Calculated properties

Compound; Theory; Remark; Result
Pd/ZnS(110) interface; DFT (r2SCAN); -; areal energy density of the interface 0.74 J/m²
monolayer WSe2 on Ti(10-11); r2SCAN+rVV10 with HSE06 band edges; this method failed a lab check: a barrier's change between two contacts, against spectra; "Φ_Bn 0.762 eV; Φ_Bp 0.987 eV"
largely disordered TlW on a-HfSiO4, with 2 O/nm² at the interface; DFT (r2SCAN); "a learned potential made the glass; this method failed its lab check"; metal gate effective work function 4.330 eV
LaNi3/4H-SiC(000-1) interface; DFT (r2SCAN); -; areal energy density of the interface 0.79 J/m²
P6_3/mmc V2AlC(0001) deposited on R-3m BaTiF6(11-20); r2SCAN+rVV10; this method failed a lab check: work of separation; ideal work of separation (W_sep) 1.14 J/m²
amorphous Nd0.7Y0.3O1.5 on 4H-SiC; dielectric-dependent PBE0; "a learned potential made the glass; 4f levels left out"; calculated energy gap of the insulator 5.071 eV
C2/m CuAl(001) deposited on I4_1/amd Mo2N(001); r2SCAN+rVV10; -; "ideal work of separation (W_sep) 2.73 J/m²; shortest interatomic distance across the interface 2.07 Å; work function difference (CuAl minus Mo2N) 0.69 eV"
Pa-3 MgTe2(110) deposited on Ibam Ba2ZnAs2(010); r2SCAN+rVV10; -; "ideal work of separation (W_sep) 0.86 J/m²; shortest interatomic distance across the interface 2.57 Å; interface dipole 1.91 eV"